Crystal; Space group; Functional; Remark; C11 [GPa]; C12 [GPa]; C13 [GPa]; C33 [GPa]; C44 [GPa]
HgPb3S5Sn; R3m; PET-OMat-S (machine-learned potential); doubtful: the cell is unstable against strain in DFT; -127.2; 249.4; 43.13; 75.65; -269.2